First-principles data

When ordered K0.5Na0.5ZnP (P-3m1) is calculated with r2SCAN meta-GGA, the ΔH_f is -0.57 eV/atom.
We ran DFT (PBE) on KBO2 (I-42d) and found that its magnetic moment per atom is 0.00 μB per atom.
When LiSc2AuSn2 (I-42d) is calculated with r2SCAN meta-GGA, the density ρ is 6.73 g/cm^3, the crystal binding energy relative to isolated atoms is 3.87 eV/atom and the density of states at the Fermi level is 0.177 per eV per atom.
We ran r2SCAN meta-GGA on SrLa2Cu2O6 (I4/mmm) and found that its volume per atom is 13.3 Å^3/atom.